DFT results

Task: estimate the rev-vdW-DF2 result for the reaction Ru(tmm)(CO)3* → Ru(CO)3* + tmm* on Ru(0001) precovered with 7.5 NH per nm² (1.59 nm² cell, tmm: trimethylenemethane) (remark: the barrier may be too high, as the path starts above the reactants' lowest state; DFT didn't follow the whole path).
Answer: breaking Ru-C bond distance at the TS 2.16 Å, rigid-slab imaginary frequency at the first-order saddle point, given as a positive number 135 cm⁻¹, transition-state net Bader charge of the adsorbate -1.45 e and zero-point energy correction to the forward activation energy -0.06 eV

Q: What does rev-vdW-DF2 give for RuCl(CO)* → RuCl* + CO* on I-precovered, Al-terminated RuAl(100) (5.6 I/nm²) (cell cross-section 1.07 nm^2) (remark: the barrier may be too high, as the path starts above the reactants' lowest state; the saddle has no imaginary mode on a rigid slab; the surface itself rearranges)?
A: The breaking Ru-C bond distance at the TS is 2.37 Å, the transition-state net Bader charge of the adsorbate is -2.23 e and the zero-point energy correction to the forward activation energy is -0.04 eV.

Q: What does rev-vdW-DF2 give for the reaction Ru(CH3C(CH2)C(CH2)CH2)(CO)3* → Ru(CO)3* + CH3C(CH2)C(CH2)CH2* on Ru/Si-terminated CsCl-type RuSi(110)?
A: The breaking Ru-C bond distance at the TS is 2.42 Å, the rigid-slab imaginary frequency at the first-order saddle point, given as a positive number is 45 cm⁻¹, the transition-state net Bader charge of the adsorbate is -0.56 e and the zero-point energy correction to the forward activation energy is -0.03 eV.